* a Si dangling bond (backed by three O) near the interface of SiO2 on Si0.75Ge0.25(110) strained to Si, 4.3 Å into the amorphous SiO2 from interface 2, total charge 0, reaction: Si• + H2O → Si-OH + H: RPBE (remark: one path at one site in one model; an end point may not be fully relaxed; not checked against measurements) energy of the initial state relative to the neutral dangling bond alone and H2O in the gas 0.58 eV, energy of the transition state relative to the neutral dangling bond alone and H2O in the gas 0.62 eV, energy of the final state relative to the neutral dangling bond alone and H2O in the gas 0.15 eV